Computed values

At the r2SCAN meta-GGA level, tetragonal intermetallic Mn3Pd2Au (space group P4/mmm) shows a Mn 3d PDOS at EF (states/eV/Mn atom) of 0.15, a Pd 4d PDOS at EF (states/eV/Pd atom) of 0.066 and an Au 5d PDOS at EF (states/eV/Au atom) of 0.10.

At the r2SCAN meta-GGA level, cubic tungsten aluminum silicide (W6AlSi) (space group Pm-3) shows a W 5d PDOS at EF (states/eV/W atom) of 0.50, an Al 3p PDOS at EF (states/eV/Al atom) of 0.11 and a Si 3p PDOS at EF (states/eV/Si atom) of 0.11.